Simulation summary

Calculations on Ta substituting for W (site 1 of 2) in NbW2MoS8 (P1) (1 in 6) with r2SCAN+rVV10 yield an energy of substitution of -0.8 eV. With PBEsol, we obtain for MoW₅Ta₆ (Immm, orthorhombic) a DOS near E_F (about ±0.4 eV) of 0.738 states/eV per atom. Calculations on Ti_Zr in MoZrO₄ (I4₁/amd, tetragonal) (1 in 4) with r2SCAN yield a M_tot per cell of 8 Bohr magnetons and a largest single-site spin moment (m_max) of 1.423 Bohr magnetons. With PBEsol, we obtain for a neutral Ga vacancy in Ca2AuGa (P4/mmm) (32-atom cell) a DOS near E_F (about ±0.4 eV) of 0.584 states/eV per atom. With r2SCAN, we obtain for Na2ZrTeO6 (R-3) a unit-cell edge length a of 5.521 Å and a c-axis lattice parameter of 13.61 Å. With PBEsol, we obtain for neutral Va_Ba (site 1 of 2) in PdRhBa₆ (C2/m, monoclinic) (32-atom cell, from the pure elements) a formation energy of 1.9 eV. With r2SCAN, we obtain for the (11-20) TlBa₂PCl₂ surface (P-6m2, hexagonal) (4.4 Å film) a computed VBM–CBM gap of 0.7 eV. With HSE06, we obtain for a (001) film of Y5InTe4 (about 9 Å thick (on the ordered crystal's own axes), with Tl for the outermost In) a computed VBM–CBM gap of 0.0 eV.